CaTlN [P4/nmm] by PET-OMAD-S (machine-learned potential) => B0 67 GPa
LiZrPdGa [I-4m2] by GW (G₀W₀@PBEsol) => calculated electronic band gap 1.11 eV